First-principles data

Compound  Symmetry  Theory  Result
Ca2N2F  C2/c  r²SCAN  average on-site harmonic force constant for calcium 136 N/m; average on-site harmonic force constant for nitrogen 278 N/m; average on-site harmonic force constant for fluorine 64 N/m
CuFeF6  R-3  r2SCAN+U  average on-site harmonic force constant for copper 382 N/m; average on-site harmonic force constant for iron 322 N/m; average on-site harmonic force constant for fluorine 134 N/m